Crystal & Symmetry & System & Method & Remark & Defect formation enthalpy ΔH$_{f}$ [eV] \\
\hline
Co$_{3}$Mo$_{4}$ & Cmmm & neutral C at an interstitial site, 28-atom supercell, Co-rich conditions & r2SCAN+rVV10 & - & 1.0 \\
Al$_{3}$LaGe$_{2}$ & P6$_{3}$/mmc & neutral H at an interstitial site, 48-atom cell, chemical potentials of the pure elements & PBEsol & - & -0.1 \\
Al$_{4}$IrCaSi$_{2}$ & P4/mmm & neutral antisite Si on the Al sublattice, 32-atom cell, chemical potentials of the pure elements & r²SCAN & - & 0.7 \\
ZrKF$_{5}$ & Immm & neutral O at an interstitial site, 28-atom cell, chemical potentials of the pure elements & r²SCAN & - & 2.4 \\
SnGe$_{4}$S$_{4}$Se & Cm & neutral S vacancy (site 4 of 4), 30-atom cell, chemical potentials of the pure elements & HSE06 & doubtful: it includes the strain energy of another functional's geometry & 1.4 \\
Ga$_{2}$SSe$_{2}$ & I4$_{1}$md & neutral interstitial Ga, 50-atom cell, chemical potentials of the pure elements & r²SCAN & - & 1.9 \\
Ga$_{5}$P$_{4}$Sb & I$\bar{4}$ & neutral Ga vacancy (next to 3 P and 1 Sb), 30-atom cell, chemical potentials of the pure elements & HSE06 & doubtful: it includes the strain energy of another functional's geometry & 4.2 \\
Au$_{2}$Rb$_{4}$O & C2/m & neutral Au vacancy, 35-atom cell, chemical potentials of the pure elements & PBEsol & doubtful: it relaxed to a cell whose proportions differ from the given one's by over 8% & 0.1 \\
InBaP & P4/nmm & neutral Ba vacancy, 24-atom cell, chemical potentials of the pure elements & r²SCAN & - & 5.4 \\
Pd2Ag5 & C2/m & neutral Pd-on-Ag antisite (site 1 of 3), 28-atom cell, Ag-rich & MS1 & doubtful: it includes the strain energy of another functional's geometry & 0.1 \\
HgTl$_{2}$SiSe$_{4}$ & I$\bar{4}$2m & neutral Tl vacancy, 32-atom cell, chemical potentials of the pure elements & SevenNet-l3i5 (machine-learned potential) & - & 0.7 \\
PbCs$_{2}$F$_{6}$ & P$\bar{3}$m1 & neutral Cs vacancy, 27-atom cell, chemical potentials of the pure elements & MACE-MPA-0 (machine-learned potential) & - & 5.6 \\